formula	symmetry	case	theory	remark	ΔE_sub [eV]
cubic AgCuAl₆	No. 225	Co_Cu, 1/4 substitution	MACE-MPA-0 (machine-learned potential)	-	-0.50
tetragonal Ca₂PdZn₄Si₃	No. 115	Cd_Ca, 1/8 substitution	r2SCAN meta-GGA	-	2.54
orthorhombic NbIr	No. 51	vanadium atom occupying a niobium lattice site (site 2 of 2), 1/12 substitution	MACE-MPA-0 (machine-learned potential)	-	0.15
zinc-blende MgSe	No. 216	Ag_Mg, 1/27 substitution	r2SCAN meta-GGA	-	3.78
monoclinic Mg₂CdSe₃	No. 9	I_Se (site 2 of 3), 1/18 substitution	DFT (PBEsol)	-	1.48
Ca5Ir3O12	P-62m	Bi substituting for Ir, 1 in 6	r2SCAN meta-GGA	doubtful	-0.41
c-Zr3N4	I-43d	Mn substituting for Zr, 1 in 12	DFT (PBEsol)	-	5.27
WIrRh2	Amm2	Nb substituting for W (site 2 of 2), 1 in 8	PET-OMat-S (machine-learned potential)	-	-0.96
Ba2SrCa	F-43m	Zr substituting for Ca, 1 in 8	r2SCAN meta-GGA	-	2.35
LiNbO3-type MgTiO₃	No. 161	Bi_Ti, 1/8 substitution	HSE06 hybrid DFT	doubtful: it includes the strain energy of another functional's geometry	8.28
cubic HInO₂	No. 198	Pb_In, 1/8 substitution	DFT (PBEsol)	doubtful: the cell isn't fully relaxed	2.17
beta-PdCu	-	Lu_Pd, 1/16 substitution	PET-OMat-S (machine-learned potential)	-	-1.69
rhombohedral Y₂CI₂	No. 166	N_C, 1/7 substitution	r²SCAN+D3(BJ)	-	-2.22
trigonal VTaCSi	No. 164	B_C (next to 6 V), 1/8 substitution	HSE06 hybrid DFT	-	0.02
trigonal Zr₃SSe₄Te	No. 156	I_S, 1/4 substitution	r²SCAN+rVV10	-	0.89
rock-salt NbC	No. 225	Mn_Nb, 1/16 substitution	r2SCAN meta-GGA	doubtful	2.36